First-principles data

ordered Ga0.5Al0.5 (#2) | r2SCAN meta-GGA | average atomic basin volume of gallium from Bader analysis 19.0 Å³ | average atomic basin volume of aluminum from Bader analysis 14.1 Å³
α′H-Ca2O4Si (#62) | r2SCAN meta-GGA | average atomic basin volume of calcium from Bader analysis 12.1 Å³ | average atomic basin volume of silicon from Bader analysis 2.8 Å³ | average atomic basin volume of oxygen from Bader analysis 16.0 Å³